Calculated properties

PtSbSe (P213), (001) surface, 6.3 Å film by HSE (remark: doubtful: it includes the strain energy of another functional's geometry) => surface energy 0.48 J/m²
Zr₄Ti₂BSb₂ (Amm2) by GGA-PBEsol => formation energy -0.67 eV per atom
Mn3SnGe2 (P6/mmm), Al substituting for Sn, 1 in 6 by vdW-DF2 => density of states within about 0.4 eV of the Fermi level 0.721 states/eV per atom, spin polarisation near the Fermi level -0.30 %, net spin moment of the cell 34.29 μB, largest spin moment on one atom 2.137 μB
Pb₆SnS₇ (R3̄), S-site Se (next to 5 Pb and 1 Sn), 7.14% Se doping by RS-DDH+SOC (remark: doubtful: the cells may differ in a second way, such as a distortion that only some of them made, so their differences needn't come from the stated change) => calculated widest gap near the Fermi level 0.505 eV, calculated gap between filled and empty levels 0.505 eV
Ti₇Nb₃ (C2/m) by GGA-PBEsol => lattice constant a 13.59 Å, lattice constant b 4.594 Å, lattice constant c 5.624 Å, density 6.087 g/cm³, mean distance to the nearest neighbour 2.704 Å, β of the conventional cell 107.4 °
HgVO₃ (P1̄) by EV93 => electron effective mass 1.61 electron masses
BaMg2 (P63/mmc) by r²SCAN+rVV10 => density of states within about 0.4 eV of the Fermi level 0.769 states/eV per atom
alpha-niobium subcarbide (Pnma) by rev-vdW-DF2 => density of states within about 0.4 eV of the Fermi level 0.505 states/eV per atom
Pd₅Se₄ (P2₁/c) by r²SCAN => bulk modulus 110 GPa
LaPtGe3 (P2/m), (110) surface, 12.0 Å film by HSE => work function 3.71 eV
LiFeAl2O6 (C2/m), Ru substituting for Fe, 1 in 5 by PBEsol+U (remark: not the ground state) => net spin moment of the cell 15 μB, largest spin moment on one atom 2.899 μB
SrCuGaSi₂ (I4̄m2), (100) surface plane, slab thickness = 8.5 Å by HSEsol (remark: doubtful: it includes the strain energy of another functional's geometry) => surface energy 0.94 J/m²
BaPd2SnSb (P4/nmm), neutral Sn vacancy, 30-atom cell, from the pure elements by HSE (remark: doubtful: it includes the strain energy of another functional's geometry) => formation energy 1.93 eV
RhAu₃Cu₄ (C2/m), (100) surface plane, slab thickness = 8.0 Å by GGA-PBEsol => work function 4.97 eV
MgHgGePbP₄ (I4̄) by GGA-PBEsol => elastic constant C44 38.16 GPa, highest zone-centre vibration of the computed cell 362.0 cm⁻¹, energy of mixing from Hg2GePbP4 and Mg2GePbP4 in the I-4 structure -0.331 meV/atom, Poisson's ratio (Hill average) 0.308, longitudinal speed of sound in a polycrystal 4.303 km/s, transverse speed of sound in a polycrystal 2.265 km/s
BaPdO₃ (P6₃mc), (101̄0) surface plane, slab thickness = 9.8 Å by LDA => electron affinity 2.25 eV
Si2CGe (Cm), Ga substituting for Si (site 4 of 6), 16.7% Ga by GGA-PBEsol => density of states within about 0.4 eV of the Fermi level 0.146 states/eV per atom
Ta₄Mo₃ (C2/m), (100) surface plane, slab thickness = 10.1 Å by optB86b-vdW => work function 4.30 eV
AgGaSeSO₈ (Cm) by DD-RSH-CAM => calculated band gap 6.15 eV
Sn₂SiTe₂SeS (Cm) by B3LYP (remark: doubtful: it includes the strain energy of another functional's geometry) => energy of mixing from Sn2SiSe3S and Sn2SiTe3S in the Cm structure 15.3 meV/atom
La₂NSeF (C2/m) by HISS => calculated band gap 3.43 eV
AgCuAl (P2₁/m), (010) surface plane, slab thickness = 6.6 Å by GGA-PBEsol => surface energy 1.13 J/m²
Sc₂S (P6₃mc), S-site Se, on 1 of 8 sublattice sites by HSE => substitution energy 0.76 eV
Rb₃NbSe₂Te₂ (Fmm2) by HSE => volume 41.2 Å³ per atom
Ti₆Rh₇Al₁₆ (Fm3̄m) by GGA-PBEsol => density of states within about 0.4 eV of the Fermi level 0.559 states/eV per atom
Cu3Au-type TiIr₃, Ir-site vanadium, on 1 of 24 sublattice sites by vdW-DF2 (remark: doubtful: it includes the strain energy of another functional's geometry) => substitution energy 0.10 eV
rubidium hydrogen sulfide (RbHS) (R3m), (112̄0) surface plane, slab thickness = 10.3 Å by r²SCAN => ionization energy 4.84 eV
lanthanum indate (LaInO₃) (P2₁/m), (010) surface plane, slab thickness = 8.2 Å by HSE => calculated smallest direct gap 3.979 eV
In7GaP8 (Fmm2) by HSE => calculated widest gap near the Fermi level 1.489 eV, calculated gap between filled and empty levels 1.489 eV
hcp nickel by TASK => magnetic moment 0.69 μB per atom; vs observed: Ni (Fm-3m): saturation moment per atom 0.606 μB (extrapolated to 0 K)
Ta3Mo (P21/m), (001) surface, 11.0 Å film by GGA-PBEsol => surface energy 3.04 J/m²
Nb₂MoNi (P4/mmm) by GGA-PBEsol (remark: without LO-TO splitting) => highest zone-center phonon 251 cm⁻¹